Simulation summary

Hf<sub>0.5</sub>Zr<sub>0.5</sub>O<sub>2</sub> in the tetragonal P42/nmc structure with La replacing 12.5% of the cations, charge-balanced by vacancies on 3.12% of the O sites, clamped to the polar phase's (111) plane at -2% biaxial strain, in its own lowest orientation, one quasi-random Hf14Zr14La4O62 cell by r2SCAN+rVV10 (remark: the tetragonal cell is distorted, and is tetragonal only on average) -> mean Born effective charge of La 4.23 e, mean Born effective charge of Hf 5.23 e, mean Born effective charge of Zr 5.35 e, mean Born effective charge of O -2.66 e
Ge(111):H, reaction H* + H* → H2(g) (recombinative desorption) at two neighbouring top atoms (Ge-H and Ge-H), 1.25 nm² cell by HSE06-D3(BJ)//r2SCAN+rVV10 (remark: not checked against measurements) -> reaction energy (to the separated products) 1.70 eV, reaction energy (to the adsorbed products, before desorption) 1.67 eV, desorption energy of the gaseous product 0.03 eV
isolated Fe⁰–Cu⁰ atom pair, lowest electronic state found, positive if the Cu end is positive by scalar-relativistic r2SCAN -> dipole moment (2 Å apart) -0.58 D
Cu<sub>2</sub>Al<sub>3</sub> (P-3m1, no. 164), v<sub>Cu</sub> by r2SCAN (remark: not checked against measurements; a lower path may exist) -> migration volume (in the basal plane) 5.4 Å³, Vineyard attempt frequency (in the basal plane) 95 THz, magnitude of the saddle's imaginary frequency (in the basal plane) 3.0 THz
bare Cu(111), N atom (bonded to N and 2 C, and to Cu of the surface) of intact adsorbed Me2NNH2, coverage 1.14 per nm² by RPBE ΔSCF on r2SCAN+rVV10 geometries (remark: its lab check passed, but had no case like this; the hole is probably overscreened in this small cell) -> core-level N 1s binding energy (from the Fermi level, calibrated to one measured line) 401.10 eV
step NH<sub>3</sub>* + F* → NH<sub>2</sub>* + HF* on Ir(111) with a preadsorbed F coverage of 7.8 nm⁻², 1.03 nm² cell by optB88-vdW//rev-vdW-DF2 (remark: the same calculation in rev-vdW-DF2 missed its lab check on clean surfaces' barriers; a lower path, on which other bonds change too, may exist) -> activation barrier from the separately adsorbed reactants 1.80 eV, energy of the transition state less that on the clean surface, both relative to the gas -0.37 eV
isolated K⁰–Ca⁰ atom pair, lowest electronic state found, the interaction energy over the bare nuclei's repulsion by scalar-relativistic r2SCAN (remark: not checked against measurements) -> screening function (1.8 Å apart) 0.00246, screening function (2 Å apart) 0.00158, screening function (2.2 Å apart) 0.00107, screening function (2.4 Å apart) 0.000765, screening function (2.6 Å apart) 0.000550, screening function (2.8 Å apart) 0.000389
N occupying the oxygen site in a-InGaZnO<sub>4</sub>, at an O site originally bonded to Ga at 2.02 Å, In at 2.11 Å, In at 2.16 Å, In at 2.29 Å by DD-PBE0 (remark: a learned potential made the glass; not checked against measurements, and a related check on crystals missed; one site in one model; includes a lasting rearrangement of the glass) -> transition level below conduction band (+1/-1) 1.35 eV, transition level above valence band (+1/-1) 2.24 eV
SiCl<sub>4</sub> on a chlorinated rutile TiO<sub>2</sub>(110) slab with 2.6 terminal and 2.6 bridging Cl per square nanometre, coverage 0.87 per nm², intact by r2SCAN+rVV10 (remark: not checked against measurements; depends on the slab's thickness) -> adsorption energy (negative if bound) -0.55 eV
otherwise hydrogen-terminated Si(001) 2x1 surface, reaction SiH2Cl* + H* → SiH2* + HCl(g) (elimination from an adsorbed fragment; the group's Cl leaves with the other site's H, and its Si atom bonds to that site) at neighbouring atoms of two dimers in one row (Si-SiH2Cl and Si-H), 2.36 nm² cell by r2SCAN+rVV10 (remark: not checked against measurements) -> activation barrier (from the start of the path) 2.87 eV, reverse barrier (from the adsorbed products) 0.98 eV, overall barrier (largest rise from any state to a later one, desorption included) 2.87 eV
fluorinated monoclinic HfO2(-111), with 18.3 F per nm², C atom (bonded to 2 H, C and S) of intact adsorbed EtSH, coverage 0.76 per nm² by r2SCAN+rVV10 (remark: the surface is metastable, as it has a lower form; a bond of the surface opens) -> bond length C-H 1.09 Å, bond length C-C 1.52 Å, bond length C-S 1.83 Å, height above the adsorbate-free surface's top heavy atom 1.3 Å
gaseous ZrBr2, name: zirconium dibromide by B2GP-PLYP-D3(BJ)//ωB97X-D3(BJ) (remark: not checked against measurements; a ground state's spin is unsure) -> adiabatic electron affinity 1.53 eV, anion vertical detachment energy 1.55 eV
N<sub>2</sub> molecule at an interstitial site in amorphous InGaZnO with an In:Ga:Zn ratio of 5:1:6, mean over sites beside voids, Fermi level at the conduction band minimum, against N2 gas by HISS (remark: a learned potential made the glass; not checked against measurements; without dispersion) -> formation energy (charge 0) 1.34 eV
isolated Be⁰–Xe⁰ atom pair, lowest electronic state found, relative to the separate atoms by scalar-relativistic PBE0 (remark: not checked against measurements) -> interaction energy (0.125 Å apart) 9842.3 eV, interaction energy (0.15 Å apart) 7193.1 eV, interaction energy (0.2 Å apart) 4239.2 eV, interaction energy (0.25 Å apart) 2668.6 eV, interaction energy (0.3 Å apart) 1767.6 eV, interaction energy (0.35 Å apart) 1231.0 eV
polar Pca2₁ HfO<sub>2</sub> with cation-site fractions of 3.12% In and 3.12% Nb, stress-free, one quasi-random Hf30InNbO64 cell by PBEsol (remark: not checked against measurements) -> mean optical permittivity 5.20
the gas-phase reaction SiHCl3 + HF → SiFCl3 + H2 by ωB97M(2)//PBE0-D3(BJ) (remark: not checked against measurements; the barrier from the reactants' complex may be much higher) -> activation enthalpy at 298 K (one step, from separated reactants) 145.3 kJ/mol
the gas-phase dissociative ionization e⁻ + Mo(vinyl)F5 → MoF5⁺ + C2H3 + 2 e⁻ by r2SCAN-D4//ωB97X-D3(BJ) (remark: not checked against measurements) -> thermochemical threshold energy at 0 K 11.26 eV
aqueous cleavage of the Si-O bond of SiH2(OSiH3)-OSiH3 (a cluster model of hydrogen silsesquioxane) by water (helped by H3PO4), 3 further explicit waters, etchant at 1 mol/L, associative path by ωB97M-V/SMD//B3LYP-D4 (remark: this method missed its lab check) -> Gibbs energy barrier at 25 °C (largest rise from the reactants or any minimum reached first) 81.5 kJ/mol, log10 of the Eyring rate per bond in s⁻¹ (25 °C, 1 mol/L of etchant) -1.5, log10 of the second-order Eyring rate constant per bond in L mol⁻¹ s⁻¹ (25 °C, dilute limit) -1.5
an O vacancy with added N near the interface of amorphous Al2O3 on amorphous InGaZnO4, 0.2 Å into the amorphous InGaZnO4 from interface 1 by HSE06 (remark: one site in one model; the glass itself may hold the carrier; includes a wider rearrangement of the stack; this method missed its lab check) -> transition level above valence band of amorphous InGaZnO4 (+4/+2) 1.83 eV, transition level above valence band of amorphous InGaZnO4 (+2/0) 2.34 eV, transition level above valence band of amorphous InGaZnO4 (+2/-1) 2.29 eV
amorphous In-Ga-Zn oxide (In:Ga:Zn = 1:3:2), Zn atom (neighbours O at 1.89, 1.89 and 1.93 Å; H at 1.86 Å; nearest metal Zn at 2.86 Å; 1.86 Å from the defect) at interstitial H (charge 0; as H on metal; nearest metals Zn at 1.7 Å, Zn at 1.9 Å, Zn at 2.7 Å, In at 2.8 Å and Zn at 2.8 Å) by LAK on r2SCAN geometries (remark: a learned potential made the glass; this form is never the stable one in HSE06) -> net s spin on the atom (in its PAW sphere) -0.008 electrons, net p spin on the atom (in its PAW sphere) 0.005 electrons, net d spin on the atom (in its PAW sphere) 0.043 electrons
β-silicon nitride, C<sub>Si</sub>–O<sub>N</sub>, in its lowest form at each charge by HSE06 (remark: not checked against measurements) -> relaxation volume (charge +1, Fermi level at the valence band top) -6.1 Å³, relaxation volume (charge +1, Fermi level at the conduction band bottom) -3.9 Å³, slope of the formation energy with tensile biaxial strain in the (001) plane (charge +1, Fermi level at the valence band top) 14 meV/%, slope of the formation energy with tensile strain under uniaxial stress along [100] (charge +1, Fermi level at the valence band top, minimum over orientations) -57 meV/%, slope of the formation energy with tensile strain under uniaxial stress along [100] (charge +1, Fermi level at the valence band top, maximum over orientations) 110 meV/%
cubic yttrium oxide (Ia-3, no. 206), H<sub>i</sub> migration, path: the lowest for long-range travel, charge +1 by r2SCAN (remark: not checked against measurements) -> migration barrier 0.92 eV, migration volume (positive if pressure raises the barrier) 0.7 Å³, slope of the migration barrier with tensile biaxial strain in the (001) plane (minimum over orientations) -97 meV/%, slope of the migration barrier with tensile biaxial strain in the (001) plane (maximum over orientations) 51 meV/%, slope of the migration barrier with tensile strain under uniaxial stress along [110] (minimum over orientations) -80 meV/%, slope of the migration barrier with tensile strain under uniaxial stress along [110] (maximum over orientations) 27 meV/%
Si0.5Ge0.5(100), with OH on each dimer's Si and H on its Ge, on alternate sides of the row, Hf atom (in Cl3Hf; bonded to 3 Cl, and to O of the surface) of the adsorbed product of the step O-H* + HfCl4 → O-HfCl3* + HCl, coverage 0.82 per nm² by r2SCAN ΔSCF on r2SCAN+rVV10 geometries (remark: not checked against measurements; one random arrangement of the alloy; the product may have lower forms; less sure, as electrons probably drifted into a level that the hole pulls down; less sure for a transition metal in a compound) -> core-level Hf 4f7/2 binding-energy shift (relative to Hf bonded to 4 Cl in gaseous HfCl4) -2.36 eV, final-state (screening) part of the Hf 4f7/2 shift (relative to Hf bonded to 4 Cl in gaseous HfCl4) -1.68 eV
gaseous GeMeCl2, name: dichloro(methyl)germanium by binary-encounter-Bethe (BEB) theory on Hartree-Fock orbitals with an ωB97M-V threshold (remark: not checked against measurements) -> peak total electron-impact ionization cross section 12.2 Å², electron energy at the peak of the ionization cross section 68 eV